DFT results

According to DFT (r2SCAN), Zr5GeSb3 in P63/mcm has a formation enthalpy of -0.9 eV per atom.
According to DFT (r2SCAN), trigonal Y2ScN3 in P-3m1, No. 164 has a formation enthalpy of -2.0 eV per atom.
At the DFT (r2SCAN) level, tetragonal HfSeI in P4_2/mmc, No. 131 shows a formation enthalpy of -1.2 eV per atom.
According to r²SCAN+rVV10, tetragonal Li2CdSiSe4 in I-42m, No. 121 has a formation enthalpy of -0.9 eV per atom.